According to r2SCAN with HSE06 band edges, the indium phosphide (001)–ScNiSi interface (remark: this method failed its lab check) has an electron Schottky barrier of 0.20 eV and a hole Schottky barrier of 1.13 eV. At the r2SCAN with HSE06 band edges level, the 4H-SiC(0001)–platinum ditelluride interface (remark: this method failed its lab check) shows an electron Schottky barrier of 0.99 eV and a hole Schottky barrier of 2.15 eV.